First-principles data

[r²SCAN] Y2Sc3Sn2 in C2/m: states at the Fermi level = 0.62 per eV per atom
[r²SCAN] LaCoGe3 in I4mm: states at the Fermi level = 0.35 per eV per atom
[r²SCAN] Ru2TaSi in I4/mmm: states at the Fermi level = 0.37 per eV per atom
[r²SCAN] TiCuAu4 in Pmmm: states at the Fermi level = 0.51 per eV per atom
[r2SCAN+rVV10] NaPbBi in Cmc21: states at the Fermi level = 0.20 per eV per atom
[r²SCAN] Y11Mg9Zn4 in Cmmm: states at the Fermi level = 0.82 per eV per atom
[r²SCAN] trigonal strontium digermanide: states at the Fermi level = 0.091 per eV per atom
[r²SCAN] AgZnAl2 in R3m: states at the Fermi level = 0.18 per eV per atom
[r²SCAN] MgHfPt2 in Fm-3m: states at the Fermi level = 0.44 per eV per atom
[r2SCAN+rVV10] LaPTe in Pnma: states at the Fermi level = 0.058 per eV per atom
[r²SCAN] Mg2Pd3Sn3 in P63/mcm: states at the Fermi level = 0.36 per eV per atom
[r²SCAN] TiNbSi2P2 in P4mm: states at the Fermi level = 0.27 per eV per atom